Calculated properties

RhLi₂O₃ (C2/m), u: 2.7, bands: r2scan, kelvin: 600 by r2SCAN+DMFT on the frontier bands at 600 K with U = 2.7 eV -> instantaneous local moment along one axis by DMFT on the frontier bands 1 μB